Computed values

| formula | symmetry | system | theory | remark | result |
|---|---|---|---|---|---|
| Ta5Mn4Rh | P4/mmm | - | r²SCAN | - | formation energy from the elements -0.2 eV atom⁻¹ |
| MnFe₃ | P6₃/mmc, hexagonal | (0001) slab, t_film = 3.9 Å | MEAM (force field) | - | specific surface energy 1.9 J m-2 |
| ScVO₃ | R-3, rhombohedral | - | HISS | - | total magnetic moment per atom 0.4 Bohr magnetons per atom |
| CdCo2F6 | P-31m | - | HSEsol | - | conduction-band effective mass 0.49 m0 |
| B₆P₅Sb | Cm, monoclinic | Ge on the P site (site 4 of 5), 1 out of 10 | PBEsol+D3 | doubtful: it includes the strain energy of another functional's geometry | energy of substitution 1.8 eV |
| ScNbP | Pnma, orthorhombic | (010) slab, t_film = 7.1 Å | r²SCAN | - | average nearest-neighbour interatomic distance 2.582 Å; film thickness (nucleus to nucleus) 5.287 Å; closest atom–atom distance 2.500 Å |
| ordered SrMg₀.₅Zn₀.₅ | Fm-3m, cubic | (110) slab, t_film = 11.2 Å | GGA-PBEsol | - | theoretical band gap E_g 0.0 eV |
| CaZnSi | P63/mmc | neutral Ca vacancy, 54-atom cell, from the pure elements | HSE | doubtful: it includes the strain energy of another functional's geometry | defect formation energy 3.2 eV |
| InGa₂Al₂P₅ | I-4m2, tetragonal | Cd on the Ga site, 1 out of 6 | optB88-vdW | doubtful: it includes the strain energy of another functional's geometry | energy of substitution 1.5 eV |
| Hf2TiS4Se2 | - | neutral Se-on-S antisite (next to 2 Hf and 1 Ti) in a sheet, 27-atom cell | r²SCAN | - | valence band maximum below the vacuum level 6.1 eV |
| TaCoNiSi₃ | R3m, rhombohedral | In on the Si site (next to 3 Co and 1 Ni), 1 out of 12 | r²SCAN+SOC | - | DOS within ~0.4 eV of E_F 0.200 states/eV per atom |
| Ru₂IrCo | P-6m2, hexagonal | (11-20) slab, t_film = 6.7 Å | r²SCAN | - | theoretical band gap E_g 0.0 eV |